Calculated properties

Crystal  Case  Theory  Remark  Result
S in place of one Ti atom 1.0 Å below the Si-terminated C54-TiSi2(111) surface  axes a < b < c, S relaxes off the site  rev-vdW-DF2  the clean surface is partly reconstructed; metastable, as the impurity lies lower away from the site  z(S) − z(top atoms of clean surface) 0.95 Å; distance of S from the ideal lattice position 2.10 Å; nearest-neighbor S–Si distance 2.18 Å; Bader net atomic charge Q(S) -1.14 e; maximum displacement of the host atoms 0.37 Å
single S-for-Pt substitution 1.0 Å under the terminating Si plane of PtSi(011)  axes b < a < c, S relaxes off the site  rev-vdW-DF2  -  z(S) − z(top atoms of clean surface) 1.17 Å; distance of S from the ideal lattice position 2.21 Å; nearest-neighbor S–Si distance 2.17 Å; Bader net atomic charge Q(S) -1.14 e; maximum displacement of the host atoms 0.82 Å
S in place of one Cu atom 2.1 Å below the Cu(111) surface  -  rev-vdW-DF2  -  z(S) − z(top atoms of clean surface) -2.27 Å; distance of S from the ideal lattice position 0.22 Å; nearest-neighbor S–Cu distance 2.43 Å; Bader net atomic charge Q(S) -0.62 e; maximum displacement of the host atoms 0.10 Å
S in place of one Nb atom 2.2 Å below the Nb(110) surface  -  rev-vdW-DF2  a whole plane shifted sideways, so it may depend on the slab's size  z(S) − z(top atoms of clean surface) -2.92 Å; distance of S from the ideal lattice position 0.67 Å; nearest-neighbor S–Nb distance 2.39 Å; Bader net atomic charge Q(S) -1.24 e; maximum displacement of the host atoms 1.14 Å
MnP-type RhSi(011) slab with one S-for-Si substitution 2.6 Å from its Si-terminated surface  axes b < a < c  rev-vdW-DF2  -  z(S) − z(top atoms of clean surface) -2.54 Å; distance of S from the ideal lattice position 0.05 Å; nearest-neighbor S–Rh distance 2.33 Å; nearest-neighbor S–Si distance 2.75 Å; Bader net atomic charge Q(S) -0.33 e; maximum displacement of the host atoms 0.14 Å
single S-for-Ir substitution 0.3 Å under the mixed Al–Ir termination of IrAl(110)  S relaxes off the site  rev-vdW-DF2  metastable, as the impurity lies lower away from the site  z(S) − z(top atoms of clean surface) 1.20 Å; distance of S from the ideal lattice position 1.86 Å; nearest-neighbor S–Ir distance 2.38 Å; nearest-neighbor S–Al distance 2.46 Å; Bader net atomic charge Q(S) -1.02 e; maximum displacement of the host atoms 0.18 Å
single S impurity on a lattice site in the uppermost plane of the stepped (10-15) surface of Ru  -  rev-vdW-DF2  -  z(S) − z(top atoms of clean surface) -0.13 Å; distance of S from the ideal lattice position 0.15 Å; nearest-neighbor S–Ru distance 2.40 Å; Bader net atomic charge Q(S) -0.57 e; maximum displacement of the host atoms 0.10 Å
S_ad on the (111) face of Al  2.0 S atoms/nm², most stable site  rev-vdW-DF2  -  z(S) − z(top atoms of clean surface) 1.54 Å; nearest-neighbor S–Al distance 2.35 Å; Bader net atomic charge Q(S) -1.53 e